Within Boltzmann equation in r2SCAN+rVV10, Hg3BeTe4 (P-43m) is found to have a ratio of coherence conductivity κ$_c$ to total lattice thermal conductivity κ$_L$ at 300 K (BTE with the r2SCAN functional) of 15.43 %, a lattice thermal conductivity anisotropy ratio κ$_{max}$/κ$_{min}$ at 300 K (BTE, r2SCAN) of 1.00, a κ$_{lat}$ along the lowest-conductivity axis (T = 300 K, BTE, r²SCAN) of 0.77 W/(m·K), a r2SCAN BTE mode-averaged phonon linewidth normalized by frequency at 300 K of 6.81 % and a Tr(κ$_L$)/3 at 300 K from DFT (r2SCAN) and the Boltzmann transport equation of 0.77 W/(m·K).